r2SCAN meta-GGA predicts that tetragonal ZrNi2P2 in #139 ((100)-plane biaxial strain: +0.5%) (remark: without LO-TO splitting) has a top zone-centre optical mode of 430 cm⁻¹.
CHGNet 0.3.0 (machine-learned potential) predicts that Cu3Au-type Mn3Ge ([001] axis strained by +2.4%, remaining dimensions unchanged) (remark: without LO-TO splitting) has a top zone-centre optical mode of 175 cm⁻¹.
r2SCAN meta-GGA gives alpha′-Ag3In in Pm-3m (+1.12% shear strain between [001] and [110]) (remark: without LO-TO splitting) a top zone-centre optical mode of 148 cm⁻¹.
r2SCAN meta-GGA predicts that tetragonal Ag4Cl3Br in #121 (uniaxially strained by +1.5% along [001]) (remark: without LO-TO splitting) has a top zone-centre optical mode of 197 cm⁻¹.
PET-OMat-S (machine-learned potential) gives cubic Ca4Pt in #221 (remark: without LO-TO splitting) a top zone-centre optical mode of 220 cm⁻¹.
r2SCAN meta-GGA predicts that BaMgTl2Cl6 in R-3 (remark: without LO-TO splitting) has a top zone-centre optical mode of 257 cm⁻¹.
DFT (PBEsol) predicts that tetragonal MnV3P2 in #107 (remark: without LO-TO splitting) has a top zone-centre optical mode of 449 cm⁻¹.
HSE06+D3(BJ) gives tetragonal Sn2NbTe2 in #139 (remark: without LO-TO splitting) a top zone-centre optical mode of 199 cm⁻¹.
DFT (PBEsol) gives cubic Ba2NaIn in #225 (remark: without LO-TO splitting) a top zone-centre optical mode of 130 cm⁻¹.
rVV10 gives ZnAsS3 in C2/m (+0.5% biaxial strain in the (001) plane) (remark: without LO-TO splitting) a top zone-centre optical mode of 380 cm⁻¹.
PET-MAD-S 1.6 (machine-learned potential) gives monoclinic Ba2LaZrO6 in #12 (pressure: 4 GPa) (remark: without LO-TO splitting) a top zone-centre optical mode of 671 cm⁻¹.
r2SCAN meta-GGA gives orthorhombic TiNbRu3Ga in #38 ([001] axis strained by +3%, remaining dimensions unchanged) (remark: without LO-TO splitting) a top zone-centre optical mode of 267 cm⁻¹.